Simulation summary

PBEsol+DMFT predicts that manganese zinc germanide (MnZnGe) (space group #129) (remark: not the ground state) has a largest long-lived d-shell local moment in the paramagnetic state of 2.630 μB and a maximum instantaneous local moment of a d shell of 3.035 μB. PBEsol+DMFT predicts that Sc3Ni2Zn intermetallic (space group #123) ((100) in-plane biaxial strain of +2.4%) has a largest long-lived d-shell local moment in the paramagnetic state of 0.069 μB, a maximum instantaneous local moment of a d shell of 1.009 μB and a ratio of the quasiparticle effective mass to the band mass of 1.113. PBEsol+DMFT predicts that geikielite (MgTiO3) (space group R-3) has a largest long-lived d-shell local moment in the paramagnetic state of 0.020 μB and a maximum instantaneous local moment of a d shell of 1.169 μB. PBEsol+DMFT predicts that lithium hafnium rhodium germanide (LiHfRhGe) (space group #216) has a largest long-lived d-shell local moment in the paramagnetic state of 0.000 μB and a maximum instantaneous local moment of a d shell of 1.200 μB. PBEsol+DMFT predicts that A15 Nb3Ir has a largest long-lived d-shell local moment in the paramagnetic state of 0.050 μB, a maximum instantaneous local moment of a d shell of 1.719 μB and a ratio of the quasiparticle effective mass to the band mass of 1.087. PBEsol+DMFT gives HfVGa intermetallic (space group #129) a largest long-lived d-shell local moment in the paramagnetic state of 0.358 μB, a maximum instantaneous local moment of a d shell of 1.931 μB and a ratio of the quasiparticle effective mass to the band mass of 1.248. PBEsol+DMFT predicts that barium scandium ruthenium oxide (Ba2ScRuO6) (space group #225) (remark: not the ground state) has a largest long-lived d-shell local moment in the paramagnetic state of 2.308 μB and a maximum instantaneous local moment of a d shell of 2.633 μB. PBEsol+DMFT gives vanadium titanium rhenium sulfide (V2TiReS8) (space group #25) a largest long-lived d-shell local moment in the paramagnetic state of 0.652 μB, a maximum instantaneous local moment of a d shell of 1.834 μB and a ratio of the quasiparticle effective mass to the band mass of 1.542. PBEsol+DMFT gives TiPS (space group #129) (same cell size and shape as ZrPS) a largest long-lived d-shell local moment in the paramagnetic state of 0.135 μB, a maximum instantaneous local moment of a d shell of 1.546 μB and a ratio of the quasiparticle effective mass to the band mass of 1.154. PBEsol+DMFT gives titanium gallium boride (Ti3GaB) (space group #221) a largest long-lived d-shell local moment in the paramagnetic state of 0.121 μB, a maximum instantaneous local moment of a d shell of 1.599 μB and a ratio of the quasiparticle effective mass to the band mass of 1.190. PBEsol+DMFT predicts that scandium rhodium boride (ScRh3B2) (space group #191) has a largest long-lived d-shell local moment in the paramagnetic state of 0.015 μB, a maximum instantaneous local moment of a d shell of 1.237 μB and a ratio of the quasiparticle effective mass to the band mass of 1.062. PBEsol+DMFT predicts that Ta4CoGe (space group I422) has a largest long-lived d-shell local moment in the paramagnetic state of 0.185 μB, a maximum instantaneous local moment of a d shell of 1.478 μB and a ratio of the quasiparticle effective mass to the band mass of 1.085. PBEsol+DMFT predicts that cobalt tungsten silicide (Co2WSi3) (space group #115) has a largest long-lived d-shell local moment in the paramagnetic state of 0.000 μB and a maximum instantaneous local moment of a d shell of 1.351 μB. PBEsol+DMFT gives L12 Pt3Fe a largest long-lived d-shell local moment in the paramagnetic state of 2.920 μB and a maximum instantaneous local moment of a d shell of 3.058 μB. PBEsol+DMFT predicts that NbAgCo3Ni intermetallic (space group #160) ((0001) in-plane biaxial strain of +1.5%) has a largest long-lived d-shell local moment in the paramagnetic state of 0.533 μB, a maximum instantaneous local moment of a d shell of 1.777 μB and a ratio of the quasiparticle effective mass to the band mass of 1.851. PBEsol+DMFT gives TiPdAl (space group P63/mmc) a largest long-lived d-shell local moment in the paramagnetic state of 0.209 μB, a maximum instantaneous local moment of a d shell of 1.652 μB and a ratio of the quasiparticle effective mass to the band mass of 1.187. PBEsol+DMFT gives NbMoAl6 intermetallic (space group #123) a largest long-lived d-shell local moment in the paramagnetic state of 0.465 μB, a maximum instantaneous local moment of a d shell of 1.755 μB and a ratio of the quasiparticle effective mass to the band mass of 1.367. PBEsol+DMFT gives Fe2CoNi5 (space group P2/m) a largest long-lived d-shell local moment in the paramagnetic state of 2.395 μB and a maximum instantaneous local moment of a d shell of 2.673 μB. PBEsol+DMFT gives Zr2VTa intermetallic (space group #166) (remark: not the ground state) a largest long-lived d-shell local moment in the paramagnetic state of 1.923 μB and a maximum instantaneous local moment of a d shell of 2.569 μB. PBEsol+DMFT gives TiGeAs (space group #129) a largest long-lived d-shell local moment in the paramagnetic state of 0.050 μB, a maximum instantaneous local moment of a d shell of 1.608 μB and a ratio of the quasiparticle effective mass to the band mass of 1.090. PBEsol+DMFT predicts that 1T-vanadium diselenide has a largest long-lived d-shell local moment in the paramagnetic state of 0.622 μB, a maximum instantaneous local moment of a d shell of 1.928 μB and a ratio of the quasiparticle effective mass to the band mass of 1.607. PBEsol+DMFT predicts that anti-NiAs-type rhodium monoboride has a largest long-lived d-shell local moment in the paramagnetic state of 0.041 μB, a maximum instantaneous local moment of a d shell of 1.255 μB and a ratio of the quasiparticle effective mass to the band mass of 1.056. PBEsol+DMFT gives MgTiGa2 intermetallic (space group #123) a largest long-lived d-shell local moment in the paramagnetic state of 0.246 μB, a maximum instantaneous local moment of a d shell of 1.691 μB and a ratio of the quasiparticle effective mass to the band mass of 1.271. PBEsol+DMFT predicts that barium ruthenium aluminum oxide (Ba2RuAlO6) (space group #225) (+4.5% shear, axes [110] and [001]) (remark: not the ground state) has a largest long-lived d-shell local moment in the paramagnetic state of 2.297 μB and a maximum instantaneous local moment of a d shell of 2.625 μB. PBEsol+DMFT predicts that W2IrCo (space group I4/mmm) has a largest long-lived d-shell local moment in the paramagnetic state of 0.099 μB, a maximum instantaneous local moment of a d shell of 1.453 μB and a ratio of the quasiparticle effective mass to the band mass of 1.128. PBEsol+DMFT gives LaRu2SiGeN (space group #107) a largest long-lived d-shell local moment in the paramagnetic state of 0.081 μB, a maximum instantaneous local moment of a d shell of 1.441 μB and a ratio of the quasiparticle effective mass to the band mass of 1.132. PBEsol+DMFT predicts that NbRh2Hg intermetallic (space group #69) has a largest long-lived d-shell local moment in the paramagnetic state of 0.067 μB, a maximum instantaneous local moment of a d shell of 1.715 μB and a ratio of the quasiparticle effective mass to the band mass of 1.128. PBEsol+DMFT predicts that MnS2 (space group R-3m) (+2.4% biaxial strain in the (0001) plane) has a largest long-lived d-shell local moment in the paramagnetic state of 3.216 μB and a maximum instantaneous local moment of a d shell of 3.443 μB. PBEsol+DMFT gives Ti3S2Se4 (space group P-3m1) a largest long-lived d-shell local moment in the paramagnetic state of 0.066 μB, a maximum instantaneous local moment of a d shell of 1.475 μB and a ratio of the quasiparticle effective mass to the band mass of 1.095. PBEsol+DMFT predicts that Nb4CuSn intermetallic (space group #97) (same cell size and shape as Nb4CuGa) has a largest long-lived d-shell local moment in the paramagnetic state of 0.109 μB, a maximum instantaneous local moment of a d shell of 1.756 μB and a ratio of the quasiparticle effective mass to the band mass of 1.109. PBEsol+DMFT gives infinite-layer SrCuO2 (space group P4/mmm) a largest long-lived d-shell local moment in the paramagnetic state of 0.149 μB, a maximum instantaneous local moment of a d shell of 0.747 μB and a ratio of the quasiparticle effective mass to the band mass of 1.561. PBEsol+DMFT gives magnesium titanium zirconium carbide (MgTiZr2C) (space group #123) (same cell size and shape as MgScZr2C) a largest long-lived d-shell local moment in the paramagnetic state of 0.208 μB, a maximum instantaneous local moment of a d shell of 1.646 μB and a ratio of the quasiparticle effective mass to the band mass of 1.125.